According to r2SCAN, Y2MgPt4Zn3 (space group P-4m2) has a computed electronic band gap E_g with SOC included of 0.00 eV.